| Crystal | Symmetry | Functional | Result |
|---|---|---|---|
| Cd4SnAs4 | P-43m | r2SCAN+rVV10 | B_0 54 GPa |
| CdMn2WO6 | R3 | r2SCAN+U+rVV10 | elastic shear modulus 52.7 GPa; tensile modulus 141 GPa |
| Y3Gd2CaNaO5Br2Cl4 | Cm | r2SCAN meta-GGA | calculated band gap 0.99 eV |
| Te2S5 | P-1 | r2SCAN+rVV10 | calculated min. direct gap 1.39 eV |
| ZnSr2SeO6 | R-3 | r2SCAN meta-GGA | cell volume per atom 11.6 Å3/atom |
| Pd3CoFeGe3 | P-31m | r2SCAN meta-GGA | mass density 9.60 g/cc; signed distance to the hull of all other phases (positive above) 105 meV/atom; E_coh 4.43 eV atom⁻¹; DOS at the Fermi level 0.20 per eV per atom |
| La4AsO2 | I4/mmm | r2SCAN+rVV10 | formation energy from the elements -2.15 eV atom⁻¹ |
| MoNb2O6 | Pna21 | r2SCAN meta-GGA | site magnetic moment (max.) 1.01 μB; saturation magnetization 0.00 T; energy of the lowest non-ferromagnetic order relative to the ferromagnetic state -36 meV per magnetic atom |